Simulation summary

When Sc2HfCu4Ge4 [Immm] is calculated with r2SCAN, the states at Fermi level with spin-orbit coupling is 0.25 per eV per atom.